First-principles data

Within r2SCAN+rVV10, a (001)-cut slab of alpha-PbO2-type TiO2 (Pbcn) with 4 cationic layers and vacuum on both sides (indexed on a 4.5 × 5.5 × 4.9 Å cell, bare) (remark: not checked against measurements; these methods wrongly put other TiO2 phases below rutile) is found to have a relative energy with respect to the bulk rutile phase (P42/mnm) of 561.1 meV per cation and an E_bulk(parent crystal) − E_bulk(rutile, P42/mnm) of -26.6 meV per cation.